Within DFT (r2SCAN), the (10-10) facet of Sc3Ru3BP2 (space group P-62m) (film 22.6 angstroms in thickness) is found to have a work function of 3.62 eV.
A neutral Pt-on-Si antisite (site 2 of 3) in La2Pt3InSi4 (space group P-4m2) (30-atom cell, from the pure elements) was studied in hybrid DFT (HSE06) (remark: doubtful: it includes the strain energy of another functional's geometry), where its formation energy E_f equals 1.07 eV.
Mg substituting for Cd (site 4 of 5) in Cd5S2Se3 (space group Cm) (1 in 15) was studied in DFT (r2SCAN), where its cell length a equals 7.365 Å, its length of lattice vector b equals 4.252 Å, its length of lattice vector c equals 17.57 Å, its average distance from the dopant site to its 4 nearest neighbors equals 2.520 Å and its relative variation of the volume per atom equals -0.660 %.
Within optB88-vdW, Br substituting for Se (next to 1 Ag and 3 Pt) in Pt2AgSe4 (space group P2/m) (1 in 16) (remark: doubtful: it includes the strain energy of another functional's geometry) is found to have a substitution energy E_sub of 0.46 eV.
A (001) film of Au3Cu2 (~13 Å thick ({111} of the parent tetragonal lattice), outermost Au replaced by Zn) was studied in HISS+SOC, where its theoretical VBM–CBM gap equals 0.00 eV.
Within hybrid DFT (HSE06), a S-on-O substitution (S_O) (site 3 of 3) in Ta3O7F (space group Cmmm) (x_S = 7.14%) is found to have a theoretical largest E_g near the Fermi energy of 2.794 eV and a theoretical ε(lowest unoccupied) − ε(highest occupied) of 2.794 eV.
Within DFT-PBEsol, a neutral vacancy on the Ta sublattice (V_Ta) in Hf3Ta2NbC6 (space group P-1) (24-atom host supercell, chemical potentials taken from the elemental phases) is found to have a formation energy E_f of 7.13 eV.
Within DFT (LDA), Ag2Al (space group P21/m) (remark: doubtful: it includes the strain energy of another functional's geometry) is found to have a formation energy from the elements of -0.10 eV atom⁻¹.
Within hybrid DFT (HSE06), Rh2NiInC (space group P4/mmm) is found to have a theoretical VBM–CBM gap of 0.00 eV.
Within DFT-PBEsol, neutral La on the Zn site (La_Zn) in La4Zn2In (space group R-3m) (28-atom host supercell, chemical potentials taken from the elemental phases) is found to have a formation energy E_f of 0.95 eV.
Within r²SCAN+SOC, the (110) surface of Sc5Ru4Rh (space group P4/mmm) (4.5 Å film) (remark: doubtful: it includes the strain energy of another functional's geometry) is found to have a surface energy σ of 1.92 J/m^2.
Within DFT-PBEsol, a Si-on-P substitution (Si_P) in CaAg4P2 (space group Cmmm) (x_Si = 25%) is found to have an electronic DOS in a window of about ±0.4 eV centered on the Fermi energy of 0.237 states/eV per atom.
Sr2TiGaO6 (space group Fm-3m) was studied in HSE12s, where its electronic DOS in a window of about ±0.4 eV centered on the Fermi energy equals 0.463 states/eV per atom.
The (001) surface of SrCuInS3 (space group P21/m) (8.1 Å film) was studied in PBEsol+U, where its ionization potential equals 5.10 eV.
Within DFT (r2SCAN), the (110) surface of VHfTaC3 (space group I4mm) (4.4 Å film) is found to have a theoretical VBM–CBM gap of 0.00 eV.
Within DFT (LDA), the (010) facet of TaAu5 (space group Amm2) (film 7.0 angstroms in thickness) is found to have a work function of 4.97 eV.
Ge3SiC (space group Cm) was studied in DFT (r2SCAN), where its electronic DOS in a window of about ±0.2 eV centered on the Fermi energy equals 0.028 states/eV per atom.
An O-on-N substitution (O_N) in BaPdN (space group P42/mmc) (1 of 8 replaced) was studied in DFT (r2SCAN), where its cell length a equals 3.938 Å, its length of lattice vector c equals 8.133 Å, its average distance from the dopant site to its 2 nearest neighbors equals 2.050 Å and its relative variation of the volume per atom equals -0.029 %.
Within DFT-PBEsol, a neutral Zr-on-Rh antisite (site 4 of 5) in ScZr3Rh12 (space group P4/mmm) (32-atom cell, from the pure elements) is found to have a formation energy E_f of -0.36 eV.
Within hybrid DFT (HSE06), a Ge-on-Al substitution (Ge_Al) in In2Ga2AlN5 (space group Cm) (x_Ge = 25%) is found to have a theoretical largest E_g near the Fermi energy of 1.597 eV and a theoretical ε(lowest unoccupied) − ε(highest occupied) of 0.000 eV.
A F-on-O substitution (F_O) (site 2 of 2) in Ca3RuO6 (space group R-3) (1 of 24 replaced) was studied in r²SCAN0, where its total magnetic moment per cell equals 9 μ_B.
A neutral vacancy on the Ru sublattice (V_Ru) (next to 6 Co, 1 Nb, 2 Ru and 3 Ta) in Ta2NbRu4Co5 (space group Pm) (24-atom host supercell, chemical potentials taken from the elemental phases) was studied in DFT-PBEsol, where its formation energy E_f equals 2.21 eV.
Cl substituting for O in Ba2MgB2O6 (space group R-3m) (1 in 24) was studied in DFT-PBEsol, where its substitution energy E_sub equals 5.12 eV.
Ca2Bi2Te3SeBr2 (space group Cm) was studied in r²SCAN+D3(BJ) (remark: doubtful: it includes the strain energy of another functional's geometry), where its ΔH_mix relative to CaBiSe2Br (C2/m) and CaBiTe2Br (C2/m) equals 1.624 meV per atom.
Within DFT (LDA), Na6AsPS8 (space group Pm) (remark: doubtful: it includes the strain energy of another functional's geometry) is found to have a formation energy from the elements of -0.83 eV atom⁻¹.
A neutral Ta-on-Cu antisite in TaCuGe (space group Pnma) (24-atom cell, from the pure elements) was studied in r²SCAN+SOC (remark: doubtful: it includes the strain energy of another functional's geometry), where its formation energy E_f equals 0.95 eV.
A neutral interstitial H atom (H_i) in Ir2Rh9Pt (space group P4/mmm) (48-site supercell) was studied in DFT (r2SCAN), where its largest displacement of a host atom equals 0.051 Å.
Within hybrid DFT (HSE06), Ga4Al3InAs6Sb2 (space group Cm) is found to have a direction-averaged hole mass m_h (harmonic mean) of 0.177 mₑ.
The (11-20) facet of LiNbO3-type LiReO3 (film 5.1 angstroms in thickness) was studied in DFT-PBEsol, where its electronic DOS in a window of about ±0.2 eV centered on the Fermi energy equals 0.353 states/eV per atom.
The (100) facet of HfTi2Al2 (space group P4/mbm) (film 7.4 angstroms in thickness) was studied in DFT-PBEsol, where its electronic DOS in a window of about ±0.2 eV centered on the Fermi energy equals 1.257 states/eV per atom.
A neutral vacancy on the Se sublattice (V_Se) (site 1 of 9) in Pt5SSe9 (space group P3m1) (45-site supercell) was studied in rVV10, where its electronic DOS in a window of about ±0.4 eV centered on the Fermi energy equals 0.304 states/eV per atom.
Neutral Zr on the Hf site (Zr_Hf) in Ca2HfZrSb4 (space group P2/m) (32-site supercell) was studied in AM05, where its electronic DOS in a window of about ±0.4 eV centered on the Fermi energy equals 0.288 states/eV per atom.